Simulation summary

With vdW-DF2, we obtain for orthorhombic KAgO2 (Cmcm) (remark: doubtful: it relaxed to a cell whose proportions differ from the given one's by over 8%) a formation energy from the elements of -1.0 eV atom⁻¹. Calculations on orthorhombic TiNbW2Al12 (Pmmm) with PET-OMAD-S (machine-learned potential) yield a wavenumber of the lowest-lying optical phonon at the Brillouin zone centre (negative if imaginary) of 106.9 cm⁻¹. With DFT-PBEsol, we obtain for rhombohedral Y3Co7Pt2 (R-3m) an incompressibility of 156 GPa. With DFT (r2SCAN), we obtain for tetragonal La2FeIr4Sn3 (P-4m2) a cell volume per atom of 21 Å3/atom. With DFT (r2SCAN), we obtain for trigonal Sc2In3YP6 (P3m1) a cell volume per atom of 21 Å3/atom. Calculations on tetragonal Sr3AsClBr2 (P4/mmm) with DFT-PBEsol yield a Debye temperature from elastic wave velocities of 240.0 K. Calculations on orthorhombic CsAlTe2 (Immm) (at 8 GPa) with hybrid DFT (HSE06) yield a lattice parameter a of 6.081 Å, a lattice parameter b of 7.410 Å, a unit-cell parameter c of 10.96 Å, a D_calc of 5.583 g/cm^3 and an average nearest-neighbor distance of 2.768 Å. Calculations on ZnSiPBi (Cc) with DFT-PBEsol yield a cell volume per atom of 24 Å3/atom. With r2SCAN+SOC, we obtain for Heusler Mn2VAl (Fm-3m) (remark: doubtful) a magnetization M of 0.5 μ_B/atom. In the lab, Mn2VAl (Fm-3m) shows a saturation moment per atom of 0.455 μB (L2_1). Calculations on orthorhombic ordered ZrBr2.5Cl0.5 (Amm2) with r2SCAN+D3(BJ) yield a lattice parameter a of 6.236 Å, a lattice parameter b of 11.74 Å, a unit-cell parameter c of 6.662 Å, a D_calc of 4.205 g/cm^3 and an average nearest-neighbor distance of 2.638 Å. Calculations on KLaHf2O6 (Amm2) (at 5 GPa) with DFT-PBEsol yield a maximum distance from K to its first-shell neighbors of 3.070 Å and a dilatation ΔV/V of -2.887 %. Calculations on monoclinic ordered K0.5Rb2.5AgBr2 (C2/m) (-2.25% uniaxial strain along [100]) with GLLB-SC yield a calculated VBM–CBM gap of 4.5 eV. Calculations on tetragonal CsAgO (I4/mmm) with DFT-PBEsol yield a calculated min. direct gap of 1.425 eV. With BEEF-vdW, we obtain for hexagonal ZrScC4 (P6/mmm) (on the lattice of ZrScB4) a DOS near E_F (about ±0.2 eV) of 0.376 states/eV per atom. With TASK, we obtain for orthorhombic Cd5ZnSTe5 (Pmm2) a calculated VBM–CBM gap of 1.9 eV. With hybrid DFT (HSE06), we obtain for monoclinic AuCuZn4 (C2/m) a DOS near E_F (about ±0.2 eV) of 0.176 states/eV per atom. Calculations on tetragonal Ca3AsClBr2 (P4/mmm) with DFT (r2SCAN) yield a calculated VBM–CBM gap of 2.0 eV. With PBE+U, we obtain for triclinic Ba2LaCo3O7 (P1) a formation energy from the elements of -2.3 eV atom⁻¹. With DFT (r2SCAN), we obtain for orthorhombic HgF2 (Pnma) (remark: doubtful: two programs disagree under PBEsol) a hole effective mass m_h* harmonically averaged over directions of 4.263 m0. With DFT-PBEsol, we obtain for Ag2CuInS4 (I-42m) a calculated VBM–CBM gap of 0.0 eV. With rev-vdW-DF2, we obtain for orthorhombic AuS2I (C2221) a m_e* of 0.58 m0. With PET-MAD-S 1.6 (machine-learned potential), we obtain for Al4PAsBiSb (Pm) a cell volume per atom of 26 Å3/atom. Calculations on C22H10Cl4N2 (P-1) (at 1 GPa) with r2SCAN+D3(BJ) yield a lattice parameter a of 6.978 Å, a lattice parameter b of 8.374 Å, a unit-cell parameter c of 8.568 Å, a D_calc of 1.715 g/cm^3, an average nearest-neighbor distance of 1.238 Å and a shortest H–neighbor distance in the first coordination shell of 1.082 Å. With PET-OMat-S (machine-learned potential), we obtain for DyRu2Pb2 (I4/mmm) (remark: without LO-TO splitting) a maximum zone-center phonon frequency (no LO-TO splitting) of 214 cm⁻¹. Calculations on Ca2AgCuS2F2 (P-4m2) with DFT-PBEsol yield a k at 193 nm of 1.309. Calculations on trigonal HfCo2NiSi5 (P3m1) (+1.6% uniaxial strain along [0001]) with WC yield a DOS near E_F (about ±0.2 eV) of 0.381 states/eV per atom. Calculations on CrSiO3 (Pmma) (spins 120° spiral) with optB86b-vdW+U yield a magnetization M of 0.0 μ_B/atom. With DFT (r2SCAN), we obtain for tetragonal Y2Zn2In (P4/mbm) (remark: doubtful) a DOS near E_F (about ±0.2 eV) of 0.616 states/eV per atom. Calculations on trigonal K2AlF6 (P-3m1) (at 15 GPa) with DFT (r2SCAN) yield an incompressibility of 113 GPa. With rVV10, we obtain for Sn2Te3 (R-3m) (+3% biaxial strain in the (0001) plane) a lattice strain perpendicular to the (0001) planes of -4.848 %. With DFT (r2SCAN), we obtain for tetragonal TiCoNi2Ge2 (P4mm) (remark: doubtful) a cell volume per atom of 13 Å3/atom. With PBE+U, we obtain for orthorhombic EuPd3In3 (Pmmn) a lattice parameter a of 4.562 Å, a lattice parameter b of 7.639 Å and a unit-cell parameter c of 8.929 Å.